Calculated properties

rhombohedral Fe2Co2Pd3 in R3m, No. 160; DFT-PBEsol; near-Fermi-level density of states (DOS, window half-width ≈ 0.2 eV) 1.140 states/eV per atom; spin polarization around the Fermi energy -65.39 %; largest atomic spin magnetic moment 2.822 μ_B